{"compound": "AcLaS₄ (actinium lanthanum sulfide)", "space_group": "Cm", "system": "(010) surface, 7.7 Å thick film", "method": "PBEsol", "specific surface energy [J m-2]": 0.64}